Simulation summary

- tetragonal Sn4Au3Ba2As (P-4m2), neutral Sn vacancy (VSn) (site 2 of 3), pure-element reservoirs, 30-atom supercell: DFT-r2SCAN (remark: doubtful) formation energy 0.97 eV
- (110) orthorhombic Ni2CoB surface (Cmcm), 10.3 Å thick: DFT-r2SCAN (remark: doubtful) work function 4.71 eV
- TiSnPtS6 (R3): r2SCAN+rVV10 hole mass (harmonic mean over directions) 1.025 m_e
- (100) tetragonal VRb2Cl4Br2 surface (I4/mmm), 10.6 Å thick: DFT-HSE06 ionization potential 7.46 eV